transition-state theory on optB88-vdW//r2SCAN+rVV10 gives the reaction MoO2Cl2 → MoO2Cl* + Cl* at a full inhibitor layer of (dimethylamino)trimethylsilane (bound by SiMe3(NMe2) + H* → SiC3H9* + C2H7N; 3.1 per nm²) on hydroxylated monoclinic HfO2(-111), with 2.3 terminal OH and 2.3 bridging OH per nm² (1.31 nm² cell, gas at 10 Pa) (remark: not checked against measurements; from a constrained structure, not a true saddle; in the adsorbed product the ligand only bridges to the surface; the product can fall back, so it assumes a further step that takes 1 s; the top may be a constrained point on the way into the layer; the top of the way in, as none of the reaction's own was located; with estimated vibrations) a log₁₀ of the net reaction rate per surface site (s⁻¹) at 250 °C, side reactions ignored of -10.6, a log₁₀ of the net reaction rate per surface site (s⁻¹) at 400 °C, side reactions ignored of -11.2 and a log₁₀ of the net reaction rate per surface site (s⁻¹) at 550 °C, side reactions ignored of -11.5.
transition-state theory on optB88-vdW//r2SCAN+rVV10 gives the reaction Ru(EtCp)2 → C14H17Ru* + H* (by C-H scission; Ru(EtCp)2 = bis(ethylcyclopentadienyl)ruthenium) at a full inhibitor layer of aniline (bound by aniline → C6H6N* + ½ H2; 3.9 per nm²), less one molecule per cell, on Cu (100), bare (A = 1.01 nm², P = 10 Pa) (remark: not checked against measurements; assumes that the H is carried off; crowded by its periodic images; the inhibitors move aside, over an unknown barrier; with estimated vibrations) a log₁₀ of the net reaction rate per surface site (s⁻¹) at 150 °C, side reactions ignored of -3.2, a log₁₀ of the net reaction rate per surface site (s⁻¹) at 250 °C, side reactions ignored of -2.8 and a log₁₀ of the net reaction rate per surface site (s⁻¹) at 350 °C, side reactions ignored of -2.4.
transition-state theory on optB88-vdW//r2SCAN+rVV10 predicts that the reaction Ru(cymene)(chd) → Ru(cymene)* + chd* (Ru(cymene)(chd) = (1,3-cyclohexadiene)(p-cymene)ruthenium) at a full inhibitor layer of acetylacetone (enol) (bound by Hacac → C5H7O2* + ½ H2; 3.4 per nm²), less one molecule per cell, on bare TiN(100) surface (A = 1.78 nm², P = 10 Pa) (remark: not checked against measurements; from a constrained structure, not a true saddle; its electronic state is in doubt; the final products' energy is unknown; with estimated vibrations) has a log₁₀ of the net reaction rate per surface site (s⁻¹) at 150 °C, side reactions ignored of -52.3, a log₁₀ of the net reaction rate per surface site (s⁻¹) at 250 °C, side reactions ignored of -42.8 and a log₁₀ of the net reaction rate per surface site (s⁻¹) at 350 °C, side reactions ignored of -36.3.
transition-state theory on HSE06-D3(BJ)//r2SCAN+rVV10 predicts that the reaction O-[C4H12NSi]* + MoCl5 → O-MoCl4* + [C4H12NSi]Cl at a full inhibitor layer of bis(dimethylamino)dimethylsilane (bound by SiMe2(NMe2)2 + H* → SiC4H12N* + C2H7N; 2.0 per nm²), less one molecule per cell, on amorphous MoO3 with 4.1 OH per nm² (a model of molybdenum's native oxide) (1.46 nm² cell, gas at 10 Pa) (remark: not checked against measurements; an unconfirmed saddle; one patch of a glass that a learned potential made; with estimated vibrations) has a log₁₀ of the net reaction rate per surface site (s⁻¹) at 250 °C, side reactions ignored of -3.6, a log₁₀ of the net reaction rate per surface site (s⁻¹) at 400 °C, side reactions ignored of -2.6 and a log₁₀ of the net reaction rate per surface site (s⁻¹) at 550 °C, side reactions ignored of -2.2.
transition-state theory on optB88-vdW//r2SCAN+rVV10 predicts that the reaction Hf(NMe2)4 → C8H23HfN4* + H* (by C-H scission; Hf(NMe2)4 = tetrakis(dimethylamido)hafnium) at a full inhibitor layer of 1-hexene (bound by BuCHCH2 → C6H11* + ½ H2; 3.4 per nm²) on W (110), bare (A = 1.48 nm², P = 10 Pa) (remark: not checked against measurements; assumes that the H is carried off; the inhibitors move aside, over an unknown barrier; with estimated vibrations) has a log₁₀ of the net reaction rate per surface site (s⁻¹) at 150 °C, side reactions ignored of -11.8, a log₁₀ of the net reaction rate per surface site (s⁻¹) at 250 °C, side reactions ignored of -10.9 and a log₁₀ of the net reaction rate per surface site (s⁻¹) at 350 °C, side reactions ignored of -10.2.
transition-state theory on rev-vdW-DF2//r2SCAN+rVV10 predicts that the reaction CoCp(CO)2 → C7H4CoO2* + H* (by C-H scission; CoCp(CO)2 = dicarbonyl(cyclopentadienyl)cobalt) on Co (0001), bare (A = 0.84 nm², P = 10 Pa) (remark: this method missed its lab check on sticking probabilities; assumes that the H is carried off; other bonds change too; with estimated vibrations) has a log₁₀ of the net reaction rate per surface site (s⁻¹) at 150 °C, side reactions ignored of 4.0, a log₁₀ of the net reaction rate per surface site (s⁻¹) at 250 °C, side reactions ignored of 4.2, a log₁₀ of the net reaction rate per surface site (s⁻¹) at 350 °C, side reactions ignored of 4.2 and a log₁₀ of the net reaction rate per surface site (s⁻¹) at 450 °C, side reactions ignored of 4.2.
transition-state theory on rev-vdW-DF2//r2SCAN+rVV10 predicts that the reaction [C6H5O3P]H* + HfCl4 → [C6H5O3P]HfCl3* + HCl at a full inhibitor layer of phenylphosphonic acid (bound by PhPO3H2 + OH* → PC6H6O3* + H2O; 3.4 per nm²), less one molecule per cell, on a-SiO2 (4.1 OH/nm²) (A = 1.45 nm², P = 10 Pa) (remark: not checked against measurements; from a constrained structure, not a true saddle; one patch of a glass that a learned potential made; the constraint may raise the top; the products lie above the transition state; the slab has a lower form; with estimated vibrations) has a log₁₀ of the net reaction rate per surface site (s⁻¹) at 150 °C, side reactions ignored of 4.2, a log₁₀ of the net reaction rate per surface site (s⁻¹) at 250 °C, side reactions ignored of 4.1 and a log₁₀ of the net reaction rate per surface site (s⁻¹) at 350 °C, side reactions ignored of 4.1.
transition-state theory on r2SCAN+rVV10 gives the reaction Ru(tmm)(CO)3 → Ru(tmm)(CO)2* + CO* (Ru(tmm)(CO)3 = tricarbonyl(trimethylenemethane)ruthenium) at a full inhibitor layer of butylsilane (bound by SiH3(nBu) → SiC4H10* + H2; 6.3 per nm²), less one molecule per cell, on Ru (0001), bare (A = 1.57 nm², P = 10 Pa) (remark: not checked against measurements; a higher saddle may lie on the way; a spectator ligand has slipped on or left its metal; from a constrained structure, not a true saddle; other bonds change too; the inhibitors move aside, over an unknown barrier; the product can fall back, so it assumes a further step that takes 1 s; the reference layer relaxed to a lower form; with estimated vibrations) a log₁₀ of the net reaction rate per surface site (s⁻¹) at 150 °C, side reactions ignored of -36.9, a log₁₀ of the net reaction rate per surface site (s⁻¹) at 250 °C, side reactions ignored of -32.6 and a log₁₀ of the net reaction rate per surface site (s⁻¹) at 350 °C, side reactions ignored of -29.6.
transition-state theory on r2SCAN+rVV10 predicts that the reaction MoO2(acac)* + H2 → MoHO(OH)(acac)* on hydroxylated monoclinic ZrO2(-111), with 4.5 bridging OH per nm², carrying the product of O-H* + MoO2(acac)2 → O-MoO2(acac)* + Hacac (A = 1.33 nm², P = 10 Pa) (remark: not checked against measurements; the product can fall back, so it assumes a further step that takes 1 s; with estimated vibrations) has a log₁₀ of the net reaction rate per surface site (s⁻¹) at 150 °C, side reactions ignored of -17.3, a log₁₀ of the net reaction rate per surface site (s⁻¹) at 250 °C, side reactions ignored of -16.2, a log₁₀ of the net reaction rate per surface site (s⁻¹) at 350 °C, side reactions ignored of -15.4 and a log₁₀ of the net reaction rate per surface site (s⁻¹) at 450 °C, side reactions ignored of -14.9.
transition-state theory on r2SCAN+rVV10 predicts that the reaction N-H* + Ru(EtCp)2 → N-Ru(EtCp)* + EtCpH (Ru(EtCp)2 = bis(ethylcyclopentadienyl)ruthenium) at a full inhibitor layer of phenol (bound by phenol → C6H5O* + H*; 1.7 per nm²), less one molecule per cell, on a-Si3N4 slab terminated by NH2 (4.3 nm⁻²) and NH (4.3 nm⁻²) (A = 1.16 nm², P = 10 Pa) (remark: not checked against measurements; an unconfirmed saddle; its edge-sharing tetrahedra may be unusually reactive; one patch of a glass that a learned potential made; the slab has a lower form; with estimated vibrations) has a log₁₀ of the net reaction rate per surface site (s⁻¹) at 150 °C, side reactions ignored of -21.3, a log₁₀ of the net reaction rate per surface site (s⁻¹) at 250 °C, side reactions ignored of -16.4 and a log₁₀ of the net reaction rate per surface site (s⁻¹) at 350 °C, side reactions ignored of -13.2.
transition-state theory on optB88-vdW//r2SCAN+rVV10 gives the reaction C5H13O2Si* → C3H7* + C2H6O2Si* at a full inhibitor layer of trimethoxy(propyl)silane (bound by Si(nPr)(OMe)3 → SiC5H13O2* + CH2O* + ½ H2; 2.0 per nm²) on bare Mo(110) (1.54 nm² cell) (remark: r2SCAN+rVV10 missed its lab check on layers' densities and losses; a higher saddle may lie on the way; other bonds change too; the product can fall back, so it assumes a further step that takes 1 s; the products may lie far above their lowest places; with estimated vibrations) a log₁₀ of the net reaction rate per surface site (s⁻¹) at 150 °C, side reactions ignored of -4.8.